Calculated properties

crystal	symmetry	system	theory	remark	²⁷Al Fermi contact coupling A_iso [MHz]	b(²⁷Al) = (A∥ − A_iso)/2 [MHz]
θ-Al₂O₃	-	gallium atom occupying an aluminum lattice site paired with a magnesium atom occupying an aluminum lattice site, charge +1, spin 1, on the Al site with 4 O at a mean 1.77 Å and the Al site with 6 O at a mean 1.93 Å, about C1 symmetry, nucleus: Al with 4 O at 1.73 to 1.83 Å, 3.56 Å from the atom with the most spin	r2SCAN on HSE06 geometries	the isotropic part lacks core polarization	-9.94	0.38
wurtzite AlN	P63mc	Si on Al's site next to a vacancy of Al, charge -1, spin 1/2, about C1 symmetry, nucleus: Al with 4 N at 1.87 to 1.90 Å, 1.87 Å from the atom with the most spin, the higher in isotropic coupling's size of 2 such	r2SCAN on HSE06 geometries	the isotropic part lacks core polarization	-28.8	0.77